Calculated properties

Q: What does ωB97M-V/SMD//B3LYP-D4 give for the Si-N cleavage reaction in silicon nitride wet etching by aqueous HF2⁻ (model cluster Si(NH2)2F-NHSiH3) (2 added explicit waters, c(etchant) = 1 mol/L, along the associative path) (remark: this method missed its lab check; in ωB97M-V/SMD it lies below a neighboring minimum, so is no barrier from that side)?
A: The ΔG‡ of TS4 (H transfer) measured from the separated reactants at 25 °C is 9.4 kJ/mol.

Q: What does PBEsol (partly with r²SCAN force constants) + T-matrix and Boltzmann transport give for a substitutional As impurity at the N site in β-silicon nitride (N Wyckoff site 6h, +2 charge state, As displaced into a vacancy-interstitial-like configuration, without phonon-carrier scattering, isotropic average) (remark: the same calculation in r2SCAN missed its lab check on dopants that give free carriers; the defect's scattering is probably a little low; this method makes the pure crystal's conductivity far too high)?
A: The κL at 300 K with 1 × 10¹⁷ defects/cm³ is 162 W/m·K, the κL at 300 K with 1 × 10¹⁸ defects/cm³ is 153 W/m·K, the 300 K lattice thermal conductivity at a defect density of 1E19 cm-3 is 112 W/m·K and the lattice contribution to the thermal conductivity at 300 K with 1 × 10²⁰ defects per cm³ is 47.7 W/m·K.

Q: What does HSE06-D3//r²SCAN+rVV10 give for Pt(MeCp)Me3 adsorbed on bare monoclinic ZrO2(-111) (intact molecule, surface coverage 0.75 nm^-2) (remark: not checked against measurements)?
A: The electronic adsorption energy ΔE_ads, exothermic negative is -1.31 eV.

Task: estimate the HSE06 (relaxed in HSE06) result for H at an interstitial site in amorphous In-Ga-Zn oxide (In:Ga:Zn = 2:1:1 at. ratio) (sample #4, 171 atoms) (remark: a learned potential made the glass; not checked against measurements; the RPA puts such levels lower in energy).
Answer: (+1/-1) transition level below the conduction band minimum (most stable site for each charge state, hydride only for charge -1) -0.87 eV and (+1/-1) charge transition level below the conduction band minimum, between the most stable site of each charge state -0.55 eV

Task: estimate the rev-vdW-DF2//r²SCAN+rVV10 result for the reaction OH(surface) + HF(g) → F(surface) + H2O(g) on hydroxylated monoclinic HfO2(001), with 7.6 bridging OH per nm², after replacing 5.7 OH per nm² by F (A = 1.05 nm² per surface cell) (remark: not checked against measurements).
Answer: integral reaction energy at this coverage, averaged from zero coverage -0.35 eV and mean ΔE_rxn from 3.8 nm⁻² up to this coverage -0.21 eV

Q: What does r²SCAN+rVV10//rev-vdW-DF2 give for the reaction Mo(N(CH3)2)4* → Mo(CH3NCH2)(N(CH3)2)3* + H* on Si-terminated tetragonal MoSi2(112) precovered with 15.7 Si per nm² (lateral cell area: 1.65 nm²) (remark: the same calculation in rev-vdW-DF2 missed its lab check on clean surfaces' barriers; the barrier may be too high, as the path starts above the reactants' lowest state; the layer rearranges into a lower form than its reference; the search may have missed a lower arrangement of the layer; the layer is metastable; the clean surface's value is doubtful; it binds differently on the clean surface)?
A: The change in transition-state energy from the clean surface, with both energies relative to the gas is -1.20 eV.

Q: What does ωB97M-V/SMD//B3LYP-D4 give for the second transition state in the aqueous cleavage of the Si-O bond of Si(OH)-O at a bridgehead of the cage Si(OSiH2O)3SiH (a cluster model of SiO2) by OH⁻ (3 further explicit waters, etchant at 1 mol/L, associative path; at this point: Si-O breaks)?
A: The Wiberg bond index of the Si–O bond to the leaving group is 0.21, the central Si atomic charge (IAO) is 1.89 e and the leaving O atom charge (IAO) is -1.04 e.

Task: estimate the DFT (PBEsol) result for Ti-substituted Pca2₁ Hf0.5Zr0.5O2, 6.25% of cation sites (coherently strained (001) film, +2% biaxial, disorder represented by one Hf15Zr15Ti2O64 quasirandom cell, single ferroelectric domain, 1-axis long, 3-axis parallel to the fluorite-referenced polarization) (remark: not checked against measurements).
Answer: piezoelectric tensor element e33 -2.15 C/m², piezoelectric tensor element e31 -3.47 C/m², piezoelectric tensor element e32 -2.15 C/m², piezoelectric tensor element e15 -0.71 C/m² and piezoelectric tensor element e24 0.57 C/m²

Q: What does HSE06 hybrid DFT give for Cl on Se's site in free-standing monolayer WSe2 (2H) under 2% biaxial tension (remark: such sites, shapes and spins missed their lab check)?
A: The total spin magnetisation (q = +1) is 0.0 Bohr magnetons, the nearest-neighbor distance of the Cl atom (to W) in the +1 charge state is 2.47 Å, the Bader charge on Cl (q = +1) is -0.58 e, the total spin magnetisation (q = 0) is 1 Bohr magnetons, the nearest-neighbor distance of the Cl atom (to W) in the 0 charge state is 2.48 Å and the Bader charge on Cl (q = 0) is -0.60 e.

Q: What does RPBE//rev-vdW-DF2 give for SiH3Cl(ads) → SiH2Cl(ads) + H(ads) on the Mo(111) surface (remark: not checked against measurements)?
A: The reaction energy with each species adsorbed separately is -1.49 eV.

Q: What does DFT (PBEsol) give for the band of the bend of SiH bonded to three Si (4 modes per cell) at the reacting site before the step Si2H5* → SiH* + SiH4(g) (at two bonded surface atoms (Si-Si2H5 and Si-H)) on otherwise H-covered Si(110) (1.3 nm² cell) (remark: not checked against measurements)?
A: The integrated IR absorption intensity per cell, polarised along the surface normal is 1.5 km/mol.

Q: What does PBE0-D3(BJ) give for gaseous TiF4(NHMe2)?
A: The dipole moment is 5.39 D, the energy of the highest occupied molecular orbital is -8.86 eV, the theoretical HOMO-LUMO energy gap is 6.65 eV, the zero-point energy (ZPE) is 277.3 kJ/mol, the S°(298 K) is 422 J/(mol K) and the harmonic IR peak position of the most intense band is 754 cm⁻¹.